First-principles data

With PW91, we obtain for a (10$\bar{1}$0)-oriented slab of AuCdSn$_2$ (slab thickness of about 12 Å, indexed in the ordered cell, Sn atoms nearest the surface replaced with Sb) an electron work function of 4.50 eV. With rev-vdW-DF2, we obtain for an ultrathin sheet of W$_2$MoS$_4$Se$_2$ (Cm, #8) (thickness of 2 layers) (remark: doubtful) an E$_{vac}$ − E$_{CBM}$ of 4.45 eV. With DFT-PBE, we obtain for a (1 1 1)-oriented surface of L12 PtNi$_3$ (Pm$\bar{3}$m, #221) (6.2 Å thick film) a net spin moment of 0.64 μ_B/atom. With PBEsol+D3(BJ), we obtain for an ultrathin sheet of Bi$_6$Te$_5$SSe$_3$ (remark: doubtful) an E$_{vac}$ − E$_{CBM}$ of 4.83 eV. Calculations on a (0 0 1)-oriented surface of monoclinic HfO$_2$ (P2$_1$/c, #14) (7.8 Å thick film) with DFT-PBEsol yield an avg. NN distance r$_{NN}$ of 1.980 Å, a distance between the top and bottom atomic planes of the slab of 7.156 Å and a shortest interatomic distance d$_{min}$ of 1.960 Å. Calculations on a (0 0 1)-oriented surface of orthorhombic SrZrO$_3$ (Pnma, #62) (8.7 Å thick film) with MACE-MPA-0 (machine-learned potential) yield a surface energy γ of 1.08 J/m2. With DFT-r2SCAN, we obtain for a (1 0 0)-oriented surface of SnSi$_3$ (Pmma, #51) (H-passivated thin film, t = 4.0 Å) (remark: doubtful: it includes the strain energy of another functional's geometry) an excess energy per unit surface area vs. the bulk and free H$_2$ molecules of 0.150 J/m2. With DFT-PBEsol, we obtain for cubic perovskite CsCdBr$_3$ (Pm$\bar{3}$m, #221) (remark: doubtful) a direction-averaged hole mass m$_h$ (harmonic mean) of 0.474 m0. With HSE06@PBE, we obtain for a (0001)-oriented surface of Na3As-type Na$_3$Sb (9.5 Å thick film) a calculated VBM–CBM gap of 1.13 eV. In experiments on bulk Na3Sb (α, P63/mmc), the band gap is 1.1 eV. Calculations on a (11$\bar{2}$0)-oriented surface of CoCu (R$\bar{3}$m, #166) (8.6 Å thick film) with AM05 (remark: doubtful: it includes the strain energy of another functional's geometry) yield a surface energy γ of 2.66 J/m2. With DFT-r2SCAN, we obtain for a neutral As-on-Ga antisite in GaB$_2$As$_3$ (Cm, #8) (pure-element reservoirs, 30-atom supercell) an E$_f$ of 2.49 eV. Calculations on an ultrathin sheet of HfZrN$_2$Cl$_2$ (R3m, #160) (number of layers: 1) with DFT (LDA) yield an E$_{vac}$ − E$_{CBM}$ of 4.86 eV. Calculations on an ultrathin sheet of BiSbSeTe$_2$ (C2/m, #12) (number of layers: 1) with HSE06@PBE yield a calculated VBM–CBM gap of 1.17 eV. With DFT-r2SCAN, we obtain for an ultrathin sheet of ZrSnSe$_2$Te$_2$ (Pm, #6) (number of layers: 1) (remark: doubtful) an electron work function of 5.51 eV. With vdW-DF-cx, we obtain for the (11-20) surface of ZnSiN2 (R3m) (6.1 Å film) an E$_{vac}$ − E$_{CBM}$ of 4.13 eV. Calculations on Ta$_3$Nb$_2$C$_5$ (Immm, #71) with DFT-PBEsol (remark: doubtful) yield a near-Fermi-level density of states (DOS, window half-width ≈ 0.4 eV) of 0.325 states/eV per atom.